Within PET-MAD-S 1.6+D3(BJ) (machine-learned potential), AuBiCl4 (Cmmm) is found to have a lowest q = 0 optical phonon frequency ν_opt (minus sign if imaginary) of -106.5 cm⁻¹.
Within PET-MAD-S 1.6 (machine-learned potential), Al3AsSb2 (Imm2) is found to have a bulk elastic modulus of 55 GPa.
AuInSe2 (I4/mcm) was studied in r2SCAN meta-GGA (remark: doubtful), where its N(E) within ~0.2 eV of EF equals 0.117 states/eV per atom.
Within GFN1-xTB (tight binding), Mo4S5Se3 (Pm) is found to have an effective mass of electrons of 0.88 m_0.